First-principles data

crystal & space group & system & method & remark & result \\
\hline
Al1 As1 Ga1 N1 & Pmm2 & - & AM05 & - & mean density of states in a window of roughly ±0.4 eV centred on EF 0.156 states/eV per atom \\
TiCrC2 & R-3m & - & DFT (PBEsol) & - & mean density of states in a window of roughly ±0.2 eV centred on EF 0.472 states/eV per atom; average band velocity magnitude at EF 2.912 10⁵ m/s \\
ε-Ag3Sn & - & (0 0 1) face, 10.5 Å thin film & DFT (PBE) & - & average nearest-neighbor distance 2.927 Å; z_max − z_min of the slab's atomic positions 8.615 Å; shortest interatomic contact 2.893 Å \\
diamond cubic Si & Fd-3m & (111) surface, 15.7 Å film, hydrogen-capped & RPBE & doubtful: it includes the strain energy of another functional's geometry & surface formation energy with respect to the bulk and H2 molecules 0.096 J/m^2 \\
Ga1 P1 & - & (110)-oriented film, ≈10 Å thick, P → Sb substitution at the outermost P sites & DFT (PBEsol) & doubtful & mean density of states in a window of roughly ±0.2 eV centred on EF 0.062 states/eV per atom \\
Ag1 F4 K1 Li2 & I-4 & Hg incorporated on the K sublattice (Hg_K), 1 of 4 replaced & DFT (PBE) & doubtful: the moment doesn't fit the electron count, so bands are partly filled on this k-mesh & net spin magnetic moment per cell 0.805 μ_B; largest local spin magnetic moment μ_spin 0.226 μ_B \\
manganite (HMnO2) & - & F incorporated on the O sublattice (F_O) (3-fold site), 1 of 16 replaced & r²SCAN+rVV10 & doubtful & net spin magnetic moment per cell 0.085 μ_B; largest local spin magnetic moment μ_spin 3.650 μ_B \\
alpha-cristobalite GeO2 & P41212 & (100) surface, 7.5 Å film & DFT (PBEsol) & - & VBM depth below vacuum 7.55 eV \\
Fe2 Ni1 Pt1 & Pmmm & (1 1 0) face, 6.3 Å thin film & DFT (PBEsol) & - & E_vac − EF 5.10 eV \\
Cd1 Na2 Sb2 Sr1 & Pmc2_1 & neutral Cd monovacancy (V_Cd), 24-atom cell, chemical potentials of the pure elements & SevenNet-l3i5 (machine-learned potential) & - & formation energy 0.95 eV \\
Ti2SiGe3 & C2 & - & PET-OMat-S (machine-learned potential) & - & formation energy per atom -0.44 eV per atom \\
GaAl3AsSb3 & R3m & (11-20) surface, 8.6 Å film & DFT (PBE) & - & VBM depth below vacuum 4.87 eV \\